compound	symmetry	method	remark	energy relative to the composition-weighted average of GeSb and SnSb in their P63/mmc forms [meV per atom]
ordered Sn0.5Ge0.5Sb	P-3m1	DFT (PBEsol)	doubtful: it includes the strain energy of another functional's geometry	5.459
ordered Sn0.25Ge0.75Sb	P-3m1	PET-OMAD-S (machine-learned potential)	doubtful: the cell and its end members may not have kept one structure	3.734